r2SCAN+D3(BJ) run on TiSn2S3Se3 (R3, rhombohedral) (remark: doubtful: the gap is so narrow that the bands may be inverted) finished: directionally averaged hole effective mass (harmonic mean) = 0.449 m0
WC run on Cu2GeS3 (Imm2) finished: volume = 18 Å3/atom
LDA run on Ti4GaSi (I422) (remark: doubtful: it includes the strain energy of another functional's geometry) finished: formation enthalpy = -0.5 eV atom⁻¹
r2SCAN run on C15 NbCr2 (Fd-3m), -1.6% uniaxial strain along [001] finished: mass per unit volume = 7.936 g/cm³, mean nearest-neighbor separation = 2.566 Å, shortest Nb–neighbor distance in the first coordination shell = 2.832 Å, d_max from Nb to its first coordination shell = 2.991 Å, mean strain normal to the load axis = 0.669 % [experimental value: unstrained NbCr2 (Fd-3m): density = 7.7 g/cm³]
PBEsol run on BeHg2Zn2S5 (R3m, rhombohedral) (remark: without LO-TO splitting) finished: highest phonon wavenumber at q = 0 (without LO–TO splitting) = 604 cm^-1
PET-OMat-S (machine-learned potential) run on CuAl4 (R-3m, rhombohedral) finished: formation enthalpy = 0.0 eV atom⁻¹
HSE06 run on NbIrSn (F-43m, cubic) finished: lowest zone-center optical phonon frequency (negative if imaginary) = 194.9 cm^-1
HSE06+D3(BJ) run on Ge3Ga3Sb3SeS2 (P31m), -1% uniaxial strain along [11-20] (remark: without LO-TO splitting) finished: highest phonon wavenumber at q = 0 (without LO–TO splitting) = 315 cm^-1
MEAM (force field) run on Rh (R-3m, rhombohedral) finished: total energy with respect to the face-centered cubic phase = 22.10 meV/atom
PET-OMat-S (machine-learned potential) run on ZrTaV4 (F-43m, cubic) finished: Voigt–Reuss–Hill shear modulus = 10.12 GPa, modulus of elasticity (Hill average) = 29.67 GPa, elastic stiffness c11 = 154.8 GPa, elastic stiffness c12 = 139.6 GPa, elastic stiffness c44 = 12.29 GPa, Poisson's ratio from the Hill-averaged bulk and shear moduli = 0.466
PBEsol run on Al4PAs2Sb (P-42m) (remark: without LO-TO splitting) finished: highest phonon wavenumber at q = 0 (without LO–TO splitting) = 388 cm^-1
LDA run on NaAgS (Cmme) finished: volume = 23 Å3/atom
SevenNet-l3i5 (machine-learned potential) run on PdAu3N (Pm-3m, cubic) (remark: without LO-TO splitting) finished: highest phonon wavenumber at q = 0 (without LO–TO splitting) = 462 cm^-1
MACE-MPA-0+D3(BJ) (machine-learned potential) run on Ba4Hf3O10 (I4/mmm, tetragonal) finished: formation enthalpy = -3.5 eV atom⁻¹
r2SCAN run on LiIrTe2 (P-3m1, trigonal) (remark: without LO-TO splitting) finished: highest phonon wavenumber at q = 0 (without LO–TO splitting) = 250 cm^-1
PBEsol run on Cs2RbRhCl6 (Fm-3m), +4.5% shear strain between [110] and [001] finished: computed Eg^dir = 1.730 eV